Crystal  Space group  System  Functional  Remark  Average electron effective mass [m_e]
MgZnSe2  R-3m  +1% uniaxial strain along [0001]  GGA-PBE  doubtful: the gap is so narrow that the bands may be inverted  0.21
Ta3SbO10  Pm  +1.5% uniaxial strain along [010]  GGA-PBE  -  0.64
SrAl2HfO6  P-3m1  -  LDA  -  1.35
ZrSi2O6  C222  on the lattice of GeSi2O6  GGA-PBE  -  0.78
Sr2ZrTiO6  Pmm2  at 2 GPa  GLLB-SC  -  1.62
GeHfO3  Amm2  on the lattice of GeTiO3  GGA-PBE  -  0.50
Cd2SnGeO6  R3  +0.5% biaxial strain in the (0001) plane  GGA-PBE  -  0.14
cubic perovskite lead titanium oxide  -  -  GGA-PBEsol  doubtful  0.64